Calculated properties

At the DFT-r2SCAN level, Fe2Co2Si (R-3m) shows a volumetric mass density of 7.75 g/cm^3, a formation energy ΔEcp relative to the most competing phases of 62 meV per atom, a cohesive energy of the solid of 4.98 eV per atom and an electronic density of states at the Fermi level N(EF) of 0.45 per eV per atom.
At the r²SCAN+rVV10 level, monoclinic silver tin chloride AgSnCl7 (C2/m) shows a volumetric mass density of 3.44 g/cm^3, a formation energy ΔEcp relative to the most competing phases of 50 meV per atom and a cohesive energy of the solid of 2.58 eV per atom.
At the DFT-r2SCAN level, orthorhombic lithium strontium antimonide LiSrSb (Pnma) shows a volumetric mass density of 4.35 g/cm^3, a formation energy ΔEcp relative to the most competing phases of -79 meV per atom and a cohesive energy of the solid of 3.11 eV per atom.
According to DFT-HSE06, cubic pyrochlore Ca2Os2O7 has a volumetric mass density of 7.10 g/cm^3.